Calculated properties

1. HgCr$_{2}$O$_{4}$ (space group #141), neutral H interstitial, supercell size: 28 atoms: DFT-r2SCAN (remark: doubtful) total spin magnetic moment of the cell 0.333 μB, largest local magnetic moment (spin contribution) 2.439 μB
2. SnSi$_{15}$ (space group #8), neutral missing Si atom (site 11 of 15), supercell size: 48 atoms: DFT-PBEsol (remark: doubtful) total spin magnetic moment of the cell 0.005 μB
3. B-Ta$_{2}$O$_{5}$, Zn substituting for Ta, substituted fraction x = 1/12: DFT-PBEsol (remark: doubtful: two programs disagree under PBEsol) total spin magnetic moment of the cell 2.997 μB
4. chalcopyrite AgAlS$_{2}$, Ni substituting for Ag, substituted fraction x = 1/8: r2SCAN+rVV10 total spin magnetic moment of the cell 1 μB, largest local magnetic moment (spin contribution) 0.889 μB
5. NiO (space group #166), vanadium substituting for Ni, substituted fraction x = 1/26: DFT-PBEsol (remark: doubtful) total spin magnetic moment of the cell 0.422 μB, largest local magnetic moment (spin contribution) 1.571 μB
6. monoclinic WO3 (space group P21/c), Ga substituting for W (site 1 of 2), 1 in 8: DFT-PBEsol (remark: doubtful) total spin magnetic moment of the cell 3 μB
7. Zr$_{2}$TiMnS$_{6}$ (space group #146), Fe substituting for Mn, substituted fraction x = 1/4: HSEsol (remark: doubtful) total spin magnetic moment of the cell 17.23 μB, largest local magnetic moment (spin contribution) 4.281 μB
8. TiS$_{2}$ (space group #141), Sr substituting for Ti, substituted fraction x = 1/8: DFT-HSE06 (remark: doubtful) total spin magnetic moment of the cell 0.000 μB
9. rhombohedral Bi$_{2}$Se$_{3}$, vanadium substituting for Bi, substituted fraction x = 1/14: HISS total spin magnetic moment of the cell 2 μB, largest local magnetic moment (spin contribution) 2.039 μB
10. SrBiO$_{2}$Cl (space group #11), neutral Cl interstitial, supercell size: 30 atoms: OFR2 total spin magnetic moment of the cell 1 μB, largest local magnetic moment (spin contribution) 0.153 μB
11. LiNbO3-type ZnSnO$_{3}$, Nb substituting for Sn, with 25% niobium: OFR2 (remark: doubtful: the moment doesn't fit the electron count, so bands are partly filled on this k-mesh) total spin magnetic moment of the cell 0.870 μB, largest local magnetic moment (spin contribution) 0.519 μB
12. Ba$_{5}$Cr$_{5}$O$_{14}$ (space group #164), S substituting for O (2-fold site), substituted fraction x = 1/14: DFT-r2SCAN (remark: not the ground state) total spin magnetic moment of the cell 12 μB, largest local magnetic moment (spin contribution) 2.457 μB
13. InGa$_{3}$As$_{2}$Sb$_{2}$ (space group #5), Ti substituting for In, substituted fraction x = 1/4: DFT-r2SCAN total spin magnetic moment of the cell 1 μB, largest local magnetic moment (spin contribution) 0.870 μB
14. SrCu2O2 (space group I41/amd), Rh substituting for Cu, 1 in 12: DFT-PBEsol (remark: doubtful: it relaxed to a cell whose proportions differ from the given one's by over 8%) total spin magnetic moment of the cell 1.333 μB, largest local magnetic moment (spin contribution) 0.583 μB
15. Ba$_{2}$NH (space group #160), O substituting for N, substituted fraction x = 1/7: B3LYP (remark: doubtful) total spin magnetic moment of the cell 0.250 μB, largest local magnetic moment (spin contribution) 0.005 μB
16. Ca$_{4}$IrO$_{6}$ (space group #167), F substituting for O, substituted fraction x = 1/24: r2SCAN+D3(BJ)-ATM total spin magnetic moment of the cell 3 μB, largest local magnetic moment (spin contribution) 0.480 μB
17. InAl$_{5}$As$_{5}$Sb (space group #8), neutral missing Al atom (site 4 of 5), supercell size: 36 atoms: DFT (LDA) (remark: doubtful) total spin magnetic moment of the cell 0.009 μB, largest local magnetic moment (spin contribution) 0.001 μB
18. stannite-type Cu$_{2}$HgSiTe$_{4}$, Sn substituting for Hg, substituted fraction x = 1/4: r2SCAN+rVV10 (remark: doubtful) total spin magnetic moment of the cell 0.222 μB, largest local magnetic moment (spin contribution) 0.029 μB
19. GaAl5N5P (space group Cm), neutral Al vacancy (site 2 of 5), 36-atom cell: DFT-PBEsol total spin magnetic moment of the cell 0.999 μB, largest local magnetic moment (spin contribution) 0.193 μB
20. scheelite-type ScVO4 (space group I41/a), Hf substituting for V, 1 in 10: SCAN+rVV10 total spin magnetic moment of the cell 0.999 μB, largest local magnetic moment (spin contribution) 0.100 μB
21. stannite-type Ag$_{2}$ZnSnS$_{4}$, Mg substituting for Sn, substituted fraction x = 1/4: DFT-PBEsol (remark: doubtful: the moment doesn't fit the electron count, so bands are partly filled on this k-mesh) total spin magnetic moment of the cell 0.614 μB, largest local magnetic moment (spin contribution) 0.045 μB
22. stannite Cu2HgGeS4 (space group I-42m), P substituting for Hg, 1 in 4: DFT-PBEsol (remark: doubtful) total spin magnetic moment of the cell 0.131 μB, largest local magnetic moment (spin contribution) 0.030 μB
23. PtSeTe (space group #156), Fe substituting for Pt (site 2 of 4), with 6.25% iron: HSEsol total spin magnetic moment of the cell 0.009 μB, largest local magnetic moment (spin contribution) 0.017 μB
24. ε-MoO$_{3}$, Pt substituting for Mo, with 25% platinum: optB86b-vdW (remark: doubtful: the moment doesn't fit the electron count, so bands are partly filled on this k-mesh) total spin magnetic moment of the cell 1.857 μB, largest local magnetic moment (spin contribution) 0.801 μB